Q: What does DFT-r2SCAN give for Cu2PbSnTe4 in I-4?
A: The D(E) averaged from about 0.2 eV below to about 0.2 eV above EF is 0.372 states/eV per atom.

Task: estimate the rVV10 result for Pb2ScTaO6 (lead scandium tantalum oxide) in Pmm2.
Answer: cell volume per atom 14.1 Å3/atom

Q: What does PET-OMat-S (machine-learned potential) give for CuGaS2 in P4/mmm?
A: The bulk elastic modulus is 86 GPa.
Experiment gives CuGaS2 (chalcopyrite, I-42d) a bulk modulus of 97 GPa.

Task: estimate the DFT-PBEsol result for MgO (magnesium monoxide) in Fm-3m.
Answer: average electron effective mass 0.34 m_0

Q: What does rev-vdW-DF2 give for AlB2N3 in P6_3/mcm?
A: The frequency of the lowest Γ-point optical mode (negative values denote imaginary frequencies) is -29.47 cm-1.

Task: estimate the DFT-PBEsol result for CdHgS2 in P3m1 (+1.5% biaxial strain parallel to (0001)) (remark: without LO-TO splitting).
Answer: highest phonon wavenumber at q = 0 (without LO–TO splitting) 284 cm-1

Q: What does WC give for V4Zn5 in I4/mmm (-1.6% biaxial strain parallel to (001))?
A: The calculated Eg is 0.00 eV.

Task: estimate the DFT-HSE06 result for Rb4VS4 in P-43m (remark: doubtful: the run may have ended in a false, metastable or unconverged electronic or spin state).
Answer: calculated Eg 0.00 eV

Q: What does rSCAN give for TaNbN2 in C2/m (external pressure of 1.5 GPa)?
A: The D(E) averaged from about 0.2 eV below to about 0.2 eV above EF is 0.300 states/eV per atom.

Q: What does DFT (LDA) give for ScLaInAlO6 in R3?
A: The cell volume per atom is 11.4 Å3/atom.

Task: estimate the vdW-DF2 result for rock-salt hafnium(IV) carbide (remark: without LO-TO splitting).
Answer: highest phonon wavenumber at q = 0 (without LO–TO splitting) 380 cm-1

Q: What does DFT-PBE give for a sheet of Bi3SbTe6 (+2% biaxial strain in its plane)?
A: The calculated Eg is 0.69 eV.